First-principles data

Task: estimate the r2SCAN result for ordered In0.25Ga0.75 (R-3m).
Answer: magnetic moment per atom 0.0 μB per atom

Q: What does r2SCAN give for Ag4As2Sr (R-3m)?
A: The magnetic moment per atom is 0.0 μB per atom.

Task: estimate the r2SCAN result for H3MgNi2 (I4/mmm).
Answer: magnetic moment per atom 0.0 μB per atom

Task: estimate the r2SCAN result for Ca2HN (R-3m).
Answer: magnetic moment per atom 0.0 μB per atom

Q: What does r2SCAN give for GeNiPt2 (I4/mcm)?
A: The magnetic moment per atom is 0.0 μB per atom.

Q: What does r2SCAN+rVV10 give for PdSSe (P212121)?
A: The magnetic moment per atom is 0.0 μB per atom.

Q: What does r2SCAN give for Tl2LuSbS4 (R-3m)?
A: The magnetic moment per atom is 0.0 μB per atom.

Q: What does r2SCAN give for Al2LiY (F-43m)?
A: The magnetic moment per atom is 0.0 μB per atom.

Q: What does r2SCAN+rVV10 give for AsHgO3 (P-31m)?
A: The magnetic moment per atom is 0.0 μB per atom.

Q: What does r2SCAN+D4 give for AuBiS2 (R-3m)?
A: The magnetic moment per atom is 0.0 μB per atom.

Task: estimate the r2SCAN+rVV10 result for BiKZn (P63/mmc).
Answer: magnetic moment per atom 0.0 μB per atom

Task: estimate the r2SCAN result for Rb3GaF6 (Fm-3m).
Answer: magnetic moment per atom 0.0 μB per atom